Calculated properties

Q: What does SevenNet-0 (machine-learned potential) give for trigonal Sc2CO (P3m1, #156) (on the lattice of Ga2CO) (remark: without LO-TO splitting)?
A: The top optical phonon is 646 cm⁻¹.